Simulation summary

formula & space group & method & incompressibility [GPa] \\
\hline
ZnPdRhMg & F$\bar{4}$3m & DFT (PBEsol) & 151 \\
CaTl2O2 & R-3m & rev-vdW-DF2 & 38 \\
Sc3CoRuNi & I4/mmm & HSE06 hybrid DFT & 133 \\
FeCrV$_{4}$ & P4/mmm & HSE06 hybrid DFT & 243 \\
Al$_{8}$Mg & I4/mmm & r2SCAN meta-GGA & 82 \\
In5P4Sb & I-4 & PET-OMat-S (machine-learned potential) & 52 \\
CsKPdCl4 & Pmmm & DFT (PBEsol) & 13 \\
BNbO$_{4}$ & F$\bar{4}$3m & DFT (PBEsol) & 133 \\